First-principles data

As measured, GaAs (F-43m) has a zone-centre TO phonon of 269 cm⁻¹ (300 K, Raman). With PET-MAD, harmonic, on a structure that the potential relaxed and DFT didn't, we obtain for GaAs a TO phonon at Γ of 259 cm⁻¹.

In the lab, TlAgTe2 (I-4m2) shows a = 3.92, c = 15.22 Å (298 K). Calculations on TlAgTe2 [I-4m2] with vdW-DF-cx yield a lattice constant a of 3.379 Å and a lattice constant c of 19.626 Å.

Calculations on AlB2-type MgB2 with r²SCAN+D3 (remark: without LO-TO splitting) yield a highest zone-center phonon of 716 cm-1.

With rev-vdW-DF2, we obtain for calcite-type GaBO3 [R-3c] a calculated band gap of 4.01 eV.